Within r²SCAN+rVV10 with HSE06 band edges, P63/mmc Mg(10-10) on R-3m ScAlCO(01-12) (remark: this method failed a lab check: a barrier's change between two metals on one substrate) is found to have an electron Schottky barrier of 0.297 eV and a hole Schottky barrier of 0.872 eV.